Calculated properties

Within HSEsol, GdAgO2 (P63/mmc) is found to have a largest spin moment on one atom of 6.844 μB.